Computed values

With one-shot HSE06 on r²SCAN+rVV10 orbitals and geometries, we obtain for an unsupported (001) nanosheet comprising 6 cationic layers of antipolar Pbca-ZrO2 (a × b × c = 10.1 × 5.3 × 5.1 Å for indexing, unterminated, 1 La_Zr and 1 H_i in a 53 Å² surface cell, dopants in the sub-surface cation layer) (remark: not checked against measurements) a dopant solution energy (H2O and hexagonal La2O3 consumed, monoclinic ZrO2 formed) of -0.820 eV per La. With HISS, we obtain for a Si dangling bond (backed by two Si and one O) with added O near the interface of HfO2/SiO2 on Si(001) (interface 4 (lower Si(001) face in contact with SiO2), 0.5 Å into the Si) (remark: one site in one model; the site was built around H, so may be tight; a lower structure may be missing; the passivant also bonds to other atoms; includes a wider rearrangement of the stack; not checked against measurements) a passivation energy relative to O2 molecules (negative if exothermic) with the Fermi level at Si midgap of -3.57 eV and a ΔE_pass for H2O → H2 passivation (exothermic < 0), EF at midgap of Si of -0.81 eV. Calculations on the reaction Si-C + HBr → Si-Br + H-C of one molecule with one Si-C bond in amorphous SiOCN (hydrogen content 11 at.%, cell composition Si40O40N18C10H14) (single typical site: bond length 1.84 Å, Si under attack with 1 O and 3 C neighbors, departing C with 2 H and 2 Si neighbors and angles to the bond of 105°, 109° and 114°) with r²SCAN on r²SCAN+rVV10 geometries (remark: the same calculation in r2SCAN+rVV10 missed its lab check on reaction energies; the glass is a bond-switching model) yield an E(product) − E(empty glass) − E(free molecule) of 1.15 eV. Calculations on a free-standing ZrO2 slab (parent phase: polar orthorhombic Pca21, orientation: (001), cation layers: 6) (polar c direction, each 53 Å² 1×2 cell carrying 2 OH⁻ on its positive polar surface and as many H⁺ on its negative one, with 1 Sn in place of Zr in the outermost cation plane on the negative side) with r²SCAN+rVV10 (remark: not checked against measurements) yield a solution energy (taking up rutile SnO2 and giving off monoclinic ZrO2) of 0.182 eV per Sn. With optB86b-vdW on r²SCAN geometries, we obtain for Sb(i) in vanadium aluminium carbide (V2AlC) (space group No. 194) (remark: not checked against measurements; it pushes an atom of Al off its site) a heat of solution of Sb from bulk antimony of 4.10 eV. With DFT-r2SCAN, we obtain for Ag(Hf) in hafnium metal (Hf) (space group No. 194) (remark: not checked against measurements) a heat of solution of Ag from bulk silver of 0.44 eV. With transition-state theory on HSE06-D3(BJ)//r²SCAN+rVV10 with a CCSD(T) cluster correction, we obtain for the etch step (*O)SiCl3 + Cl2(g) → *OCl + SiCl4(g) (Cl2 breaking the last Si-O back bond; once the site has reacted with 2 HCl) on SiO2(101) (α-cristobalite, 4.9 Cl/nm²) (1.63 nm² slab model) (remark: r2SCAN+rVV10 missed its lab check on barriers; a lower path may exist) a decadic logarithm of the barrier-crossing frequency per vacant site in s⁻¹ from the gas at 1 Torr and 25 °C of -50.5, a decadic logarithm of the barrier-crossing frequency per vacant site in s⁻¹ from the gas at 1 Torr and 250 °C of -27.9, a decadic logarithm of the barrier-crossing frequency per vacant site in s⁻¹ from the gas at 1 Torr and 600 °C of -15.7, a base-10 logarithm of the first-order rate constant in s⁻¹ for reaction of the adsorbed reactant at 25 °C of -45.2, a base-10 logarithm of the first-order rate constant in s⁻¹ for reaction of the adsorbed reactant at 250 °C of -20.9 and a base-10 logarithm of the first-order rate constant in s⁻¹ for reaction of the adsorbed reactant at 600 °C of -8.0. With optB88-vdW//rev-vdW-DF2, we obtain for the reaction iPr-dad* + O* → CH3CH(CH3)NCHCHNC(CH3)CH3* + OH* on Ni(111) (iPr-dad: 1,4-diisopropyl-1,4-diazabutadiene) (remark: not checked against measurements) a reaction energy with each species adsorbed separately of 0.05 eV.